A 2D sheet of orthorhombic ReWSe4 (space group Pmmn, orthorhombic) (1 ML) was studied in LDA (remark: doubtful: it includes the strain energy of another functional's geometry), where its formation energy equals -0.24 eV atom⁻¹. Within PBEsol, tetragonal Cu4Pt5Co (space group P4/mmm, tetragonal) is found to have a formation energy of -0.11 eV atom⁻¹. Within OFR2, monoclinic Sc3Sb2Te (space group C2/m, monoclinic) (remark: doubtful: it includes the strain energy of another functional's geometry) is found to have a formation energy of -1.14 eV atom⁻¹. Within HSE06, BaSrSi (space group Pnma) is found to have a formation energy of -0.41 eV atom⁻¹. orthorhombic Ga2Mo3B2 (space group Immm, orthorhombic) was studied in SevenNet-0 (machine-learned potential), where its formation energy equals -0.05 eV atom⁻¹. tetragonal Zn2ZrSc (space group P4/mmm, tetragonal) was studied in BLYP, where its formation energy equals -0.33 eV atom⁻¹. Within r2SCAN, monoclinic Bi2ScSbSe6 (space group Cm, monoclinic) (remark: doubtful: it includes the strain energy of another functional's geometry) is found to have a formation energy of -0.76 eV atom⁻¹. KSrRhH6 (space group F-43m) was studied in PBEsol, where its formation energy equals -0.53 eV atom⁻¹. Within PET-OMAD-S (machine-learned potential), HfZr2TiSi8 (space group Amm2) is found to have a formation energy of -0.71 eV atom⁻¹. Within MS0, RbSnCl3 (space group Amm2) (remark: doubtful: it includes the strain energy of another functional's geometry) is found to have a formation energy of -1.46 eV atom⁻¹. hexagonal In4AuPdLa12 (space group P-62m, hexagonal) was studied in r²SCAN+SOC, where its formation energy equals -0.51 eV atom⁻¹. La2AgAu (space group Pmn21) was studied in SCAN (remark: doubtful: it includes the strain energy of another functional's geometry), where its formation energy equals -0.71 eV atom⁻¹. monoclinic ordered AlP0.8As0.2 (space group Cm, monoclinic) was studied in LDA (remark: doubtful: it includes the strain energy of another functional's geometry), where its formation energy equals -0.58 eV atom⁻¹. Ti2TaMoC3 (space group P-1) was studied in HSE06, where its formation energy equals -0.74 eV atom⁻¹. Within PBEsol, tetragonal Au2Ta3 (space group I4/mmm, tetragonal) is found to have a formation energy of -0.18 eV atom⁻¹. tetragonal Pd4Zr3Sb4 (space group I-42m, tetragonal) was studied in HSE06, where its formation energy equals -0.96 eV atom⁻¹.